Calculated properties

compound, symmetry, method, result
monoclinic Y3CoPd, "P21/m, no. 11", DFT-r2SCAN, states at the Fermi level per eV per atom of its element (Y 4d) 0.81; states at the Fermi level per eV per atom of its element (Co 3d) 0.37; states at the Fermi level per eV per atom of its element (Pd 4d) 0.095
BaZn12, I4/mmm, DFT-r2SCAN, states at the Fermi level per eV per atom of its element (Ba 5d) 0.73; states at the Fermi level per eV per atom of its element (Zn 3d) 0.006
orthorhombic ScFeZn, "Imma, no. 74", DFT-r2SCAN, states at the Fermi level per eV per atom of its element (Sc 3d) 0.71; states at the Fermi level per eV per atom of its element (Fe 3d) 0.72; states at the Fermi level per eV per atom of its element (Zn 3d) 0.015
monoclinic La4Mg7Si6, "C2/m, no. 12", DFT-r2SCAN, states at the Fermi level per eV per atom of its element (La 5d) 0.87; states at the Fermi level per eV per atom of its element (La 4f) 0.071; states at the Fermi level per eV per atom of its element (Si 3p) 0.18
Co2IrPd, P4/mmm, DFT-r2SCAN, states at the Fermi level per eV per atom of its element (Co 3d) 0.84; states at the Fermi level per eV per atom of its element (Ir 5d) 0.58; states at the Fermi level per eV per atom of its element (Pd 4d) 0.35
triclinic Pd13B2, "P-1, no. 2", DFT-r2SCAN, states at the Fermi level per eV per atom of its element (Pd 4d) 0.75; states at the Fermi level per eV per atom of its element (B 2p) 0.074
tetragonal Ir2PdZn4, "I4/mmm, no. 139", DFT-r2SCAN, states at the Fermi level per eV per atom of its element (Ir 5d) 0.28; states at the Fermi level per eV per atom of its element (Pd 4d) 0.097; states at the Fermi level per eV per atom of its element (Zn 3d) 0.009
tetragonal Ru2Ir3Zn, "P4/mmm, no. 123", DFT-r2SCAN, states at the Fermi level per eV per atom of its element (Ru 4d) 0.80; states at the Fermi level per eV per atom of its element (Ir 5d) 0.61; states at the Fermi level per eV per atom of its element (Zn 3d) 0.019
hexagonal WRu7, "P-6m2, no. 187", DFT-r2SCAN, states at the Fermi level per eV per atom of its element (W 5d) 0.30; states at the Fermi level per eV per atom of its element (Ru 4d) 0.74
orthorhombic NiSbF, "Pmn21, no. 31", DFT-r2SCAN, states at the Fermi level per eV per atom of its element (Ni 3d) 0.31; states at the Fermi level per eV per atom of its element (Sb 5s) 0.031; states at the Fermi level per eV per atom of its element (Sb 5p) 0.26; states at the Fermi level per eV per atom of its element (F 2p) 0.021
Ba2PdCu3Sb4, P-4m2, DFT-r2SCAN, states at the Fermi level per eV per atom of its element (Ba 5d) 0.27; states at the Fermi level per eV per atom of its element (Pd 4d) 0.44; states at the Fermi level per eV per atom of its element (Cu 3d) 0.14; states at the Fermi level per eV per atom of its element (Sb 5s) 0.037; states at the Fermi level per eV per atom of its element (Sb 5p) 0.52
BaSrIn6, P-6m2, DFT-r2SCAN, states at the Fermi level per eV per atom of its element (Ba 5d) 0.61; states at the Fermi level per eV per atom of its element (Sr 4d) 0.55; states at the Fermi level per eV per atom of its element (In 5s) 0.049; states at the Fermi level per eV per atom of its element (In 5p) 0.42
hexagonal V5Si3, "P63/mcm, no. 193", DFT-r2SCAN, states at the Fermi level per eV per atom of its element (V 3d) 0.81; states at the Fermi level per eV per atom of its element (Si 3p) 0.047
tetragonal Y3Pd12Al, "P4/mmm, no. 123", DFT-r2SCAN, states at the Fermi level per eV per atom of its element (Y 4d) 0.40; states at the Fermi level per eV per atom of its element (Pd 4d) 0.45; states at the Fermi level per eV per atom of its element (Al 3p) 0.18
Ca2IrAgN, P4/mmm, DFT-r2SCAN, states at the Fermi level per eV per atom of its element (Ca 3d) 0.34; states at the Fermi level per eV per atom of its element (Ir 5d) 0.38; states at the Fermi level per eV per atom of its element (Ag 4d) 0.021; states at the Fermi level per eV per atom of its element (N 2p) 0.21
rhombohedral Y4RhCu2Zn, "R-3m, no. 166", DFT-r2SCAN, states at the Fermi level per eV per atom of its element (Y 4d) 0.74; states at the Fermi level per eV per atom of its element (Rh 4d) 0.29; states at the Fermi level per eV per atom of its element (Cu 3d) 0.11; states at the Fermi level per eV per atom of its element (Zn 3d) 0.014
hexagonal Mg2IrSi, "P63/mmc, no. 194", DFT-r2SCAN, states at the Fermi level per eV per atom of its element (Ir 5d) 0.23; states at the Fermi level per eV per atom of its element (Si 3p) 0.27
LaRh4Zn8, I4/mmm, DFT-r2SCAN, states at the Fermi level per eV per atom of its element (La 5d) 0.87; states at the Fermi level per eV per atom of its element (La 4f) 0.048; states at the Fermi level per eV per atom of its element (Rh 4d) 0.45; states at the Fermi level per eV per atom of its element (Zn 3d) 0.011
hexagonal Sc3Rh3GeAs2, "P-62m, no. 189", DFT-r2SCAN, states at the Fermi level per eV per atom of its element (Sc 3d) 0.60; states at the Fermi level per eV per atom of its element (Rh 4d) 0.72; states at the Fermi level per eV per atom of its element (Ge 4s) 0.027; states at the Fermi level per eV per atom of its element (Ge 4p) 0.32; states at the Fermi level per eV per atom of its element (As 4s) 0.026; states at the Fermi level per eV per atom of its element (As 4p) 0.15
orthorhombic Ba3Ag9Al2, "Immm, no. 71", DFT-r2SCAN, states at the Fermi level per eV per atom of its element (Ba 5d) 0.69; states at the Fermi level per eV per atom of its element (Ag 4d) 0.048; states at the Fermi level per eV per atom of its element (Al 3p) 0.96
Mg4PdAg2Au, R-3m, DFT-r2SCAN, states at the Fermi level per eV per atom of its element (Pd 4d) 0.12; states at the Fermi level per eV per atom of its element (Ag 4d) 0.024; states at the Fermi level per eV per atom of its element (Au 5d) 0.040
tetragonal MnCoZnGa, "I-42m, no. 121", DFT-r2SCAN, states at the Fermi level per eV per atom of its element (Mn 3d) 0.29; states at the Fermi level per eV per atom of its element (Co 3d) 0.70; states at the Fermi level per eV per atom of its element (Zn 3d) 0.009; states at the Fermi level per eV per atom of its element (Ga 4s) 0.025; states at the Fermi level per eV per atom of its element (Ga 4p) 0.20
tetragonal Sn5Sb4As, "I4/mmm, no. 139", r2SCAN+rVV10, states at the Fermi level per eV per atom of its element (Sn 5s) 0.10; states at the Fermi level per eV per atom of its element (Sn 5p) 0.22; states at the Fermi level per eV per atom of its element (Sb 5s) 0.030; states at the Fermi level per eV per atom of its element (Sb 5p) 0.34; states at the Fermi level per eV per atom of its element (As 4s) 0.023; states at the Fermi level per eV per atom of its element (As 4p) 0.30
LaSc2Cu9, P63/mmc, DFT-r2SCAN, states at the Fermi level per eV per atom of its element (La 5d) 1.29; states at the Fermi level per eV per atom of its element (La 4f) 0.11; states at the Fermi level per eV per atom of its element (Sc 3d) 1.17; states at the Fermi level per eV per atom of its element (Cu 3d) 0.19
tetragonal La2Pd4Ge3As, "P4mm, no. 99", DFT-r2SCAN, states at the Fermi level per eV per atom of its element (As 4p) 0.22
tetragonal TiAgZn, "P4/nmm, no. 129", DFT-r2SCAN, states at the Fermi level per eV per atom of its element (Ti 3d) 0.68; states at the Fermi level per eV per atom of its element (Ag 4d) 0.033; states at the Fermi level per eV per atom of its element (Zn 3d) 0.008
monoclinic Sr4LaCo5O15, "C2, no. 5", r2SCAN+U, states at the Fermi level per eV per atom of its element (Sr 4d) 0.002; states at the Fermi level per eV per atom of its element (La 5d) 0.003; states at the Fermi level per eV per atom of its element (La 4f) 0.004; states at the Fermi level per eV per atom of its element (Co 3d) 0.18; states at the Fermi level per eV per atom of its element (O 2p) 0.15
orthorhombic La3Ni, "Pnma, no. 62", DFT-r2SCAN, states at the Fermi level per eV per atom of its element (La 5d) 1.04; states at the Fermi level per eV per atom of its element (La 4f) 0.11; states at the Fermi level per eV per atom of its element (Ni 3d) 0.29
tetragonal LaPd2SnP, "P4/nmm, no. 129", DFT-r2SCAN, states at the Fermi level per eV per atom of its element (La 5d) 0.40; states at the Fermi level per eV per atom of its element (La 4f) 0.081; states at the Fermi level per eV per atom of its element (Pd 4d) 0.26; states at the Fermi level per eV per atom of its element (Sn 5s) 0.052; states at the Fermi level per eV per atom of its element (Sn 5p) 0.26; states at the Fermi level per eV per atom of its element (P 3p) 0.45
tetragonal BaAg2As2, "I4/mmm, no. 139", DFT-r2SCAN, states at the Fermi level per eV per atom of its element (Ba 5d) 0.34; states at the Fermi level per eV per atom of its element (Ag 4d) 0.047; states at the Fermi level per eV per atom of its element (As 4s) 0.060; states at the Fermi level per eV per atom of its element (As 4p) 0.40
cubic HfCoIrZn, "F-43m, no. 216", DFT-r2SCAN, states at the Fermi level per eV per atom of its element (Hf 5d) 0.31; states at the Fermi level per eV per atom of its element (Co 3d) 0.34; states at the Fermi level per eV per atom of its element (Ir 5d) 0.21; states at the Fermi level per eV per atom of its element (Zn 3d) 0.010
cubic NiPdAuIn, "F-43m, no. 216", DFT-r2SCAN, states at the Fermi level per eV per atom of its element (Ni 3d) 0.79; states at the Fermi level per eV per atom of its element (Pd 4d) 0.26; states at the Fermi level per eV per atom of its element (Au 5d) 0.10; states at the Fermi level per eV per atom of its element (In 5s) 0.060; states at the Fermi level per eV per atom of its element (In 5p) 0.40